DFT results

Q: What does r2SCAN+rVV10 give for the (100) Ni2ZrGe2 surface (space group P4/nmm, No. 129) (5.7 Å film)?
A: The surface energy is 1.89 J m⁻².

Task: estimate the vdW-DF3-opt2 result for Sc4Ir3Ag (space group R-3m, No. 166) (remark: doubtful: it includes the strain energy of another functional's geometry).
Answer: formation enthalpy -0.89 eV per atom